{"compound": "Ag3NO4", "space_group": "P-43n", "method": "PBE+D3", "remark": "doubtful: it includes the strain energy of another functional's geometry", "formation energy from the elements [eV/atom]": 0.01}
{"compound": "Sn3SeTe2", "space_group": "P-3m1", "method": "DFT (PBEsol)", "formation energy from the elements [eV/atom]": -0.34}
{"compound": "2H-ZnSe", "method": "DFT (PBE)", "remark": "doubtful: it includes the strain energy of another functional's geometry", "formation energy from the elements [eV/atom]": -0.70, "experiment": "ZnSe (F-43m): formation enthalpy = -38 kcal/mol (298 K)"}
{"compound": "K2B2ZrO6", "space_group": "R-3m", "method": "DFT (PBE)", "formation energy from the elements [eV/atom]": -2.65}